Calculated properties

Q: What does DFT-r2SCAN give for I substituting for Se (next to 2 Mn) in CsGdMnSe3 (Cmcm) (1 in 18) (remark: not the ground state)?
A: The net spin moment of the cell is 71 μB and the largest spin moment on one atom is 7.048 μB.

Q: What does DFT-PBEsol give for a Cd atom occupying a Nb lattice site (12-fold site) in Nb₃B₂ (P4/mbm, No. 127) (1 in 18)?
A: The density of states within about 0.4 eV of the Fermi level is 0.341 states/eV per atom.

Task: estimate the HISS result for a 2D slab of Cu₂CrSe₄ (I4̄2m, No. 121) (2 layers).
Answer: calculated band gap 1.23 eV

Q: What does GAM give for a Te atom occupying a Si lattice site (site 1 of 2) in silica (P2₁2₁2₁, No. 19) (1 in 8)?
A: The substitution energy is 6.58 eV.

Q: What does DFT-PBEsol give for N substituting for C (site 1 of 6) in TiHf4NbC6 (P3m1) (1 in 24)?
A: The substitution energy is -2.36 eV.

Task: estimate the r2SCAN+rVV10 result for the (110) surface of RuNi4Ga5 (P4/mmm) (4.2 Å film).
Answer: work function 4.90 eV

Task: estimate the HSEsol result for a Pb atom occupying a Ge lattice site in Li₂VGeO₅ (P4/nmm, No. 129) (1 in 4).
Answer: calculated gap between filled and empty levels 2.192 eV, net spin moment of the cell 2 μB and largest spin moment on one atom 0.774 μB

Task: estimate the DFT-r2SCAN result for the (110) surface of Mo4Cr (I4/m) (9.7 Å film).
Answer: work function 3.99 eV

Task: estimate the PET-OMat-S (machine-learned potential) result for Ba2SeH2 (P-3m1) (remark: without LO-TO splitting).
Answer: highest zone-center phonon 722 cm-1

Q: What does DFT-r2SCAN give for the (101̄0) Y₂RuIn₃ surface (P6₃/mmc, No. 194) (5.0 Å film)?
A: The density of states within about 0.2 eV of the Fermi level is 0.727 states/eV per atom.

Q: What does r2SCAN+SOC give for platinum (P6₃/mmc, No. 194)?
A: The density of states within about 0.4 eV of the Fermi level is 1.381 states/eV per atom.

Q: What does DFT-HSE06 give for the (101̄0) YTaN₂ surface (R3̄m, No. 166) (3.7 Å film)?
A: The work function is 3.42 eV.

Q: What does vdW-DF2 give for the (100) NiCu₂Al surface (I4/mmm, No. 139) (3.5 Å film)?
A: The work function is 4.67 eV.

Task: estimate the DFT-r2SCAN result for the (112̄0) SrMgZn₂Si₂ surface (P3̄m1, No. 164) (8.4 Å film).
Answer: density of states within about 0.2 eV of the Fermi level 0.073 states/eV per atom

Q: What does DFT-HSE06 give for the (100) BaNiO₂ surface (Cmcm, No. 63) (14.1 Å film)?
A: The calculated smallest direct gap is 1.685 eV.

Q: What does r2SCAN+SOC give for the (100) W₂RuPt surface (I4/mmm, No. 139) (5.8 Å film)?
A: The surface energy is 3.50 J/m2.

Q: What does TPSSh give for a neutral missing S atom (next to 4 Pb and 2 Sn) in Pb₃SnS₄ (P1̄, No. 2) (32-atom cell)?
A: The calculated widest gap near the Fermi level is 0.571 eV and the calculated gap between filled and empty levels is 0.571 eV.

Task: estimate the MN15-L result for Rh substituting for Au in Au (Fm-3m) (1 in 27) (remark: doubtful).
Answer: density of states within about 0.4 eV of the Fermi level 0.255 states/eV per atom

Task: estimate the MS1 result for Pd₃Ni (I4/mmm, No. 139).
Answer: magnetic moment 0.49 μB/atom

Task: estimate the HSEsol+SOC result for MgZrCo₂ (Fm3̄m, No. 225).
Answer: density of states within about 0.2 eV of the Fermi level 0.129 states/eV per atom

Task: estimate the HISS result for a (100) film of SrAu4ZnIn (about 7 Å thick).
Answer: density of states within about 0.2 eV of the Fermi level 0.301 states/eV per atom

Task: estimate the DFT-r2SCAN result for the (11-20) surface of Ra2AsI (R-3m) (9.8 Å film).
Answer: electron affinity 1.85 eV

Task: estimate the DFT-r2SCAN result for RuCo₂CuAl₄ (R3̄m, No. 166).
Answer: density of states within about 0.4 eV of the Fermi level 0.544 states/eV per atom

Q: What does DFT-r2SCAN give for the (100) VAu₃ surface (P4/nmm, No. 129) (7.8 Å film)?
A: The density of states within about 0.2 eV of the Fermi level is 0.534 states/eV per atom.